Computed values

crystal; space group; case; functional; remark; formation enthalpy [eV]
Ni3GeSi2; P21/m; neutral Ge-on-Ni antisite (next to 2 Ge, 4 Ni and 4 Si), 24-atom cell, from the pure elements; TM; doubtful: it includes the strain energy of another functional's geometry; 3.22
Nb₄InSiC₂; P6̄m2; neutral Nb self-interstitial, 32-atom supercell, elemental reference states; r2SCAN; -; 1.57
Y4ScS5; I4/mmm; neutral S vacancy (next to 1 Sc and 5 Y), 50-atom cell, from the pure elements; r²SCAN+SOC; doubtful: it includes the strain energy of another functional's geometry; 4.47
CaLa₄Te₅ (calcium lanthanum telluride); I4/mmm; neutral La vacancy defect (site 1 of 2), 50-atom supercell, elemental reference states; PBEsol; doubtful; 1.77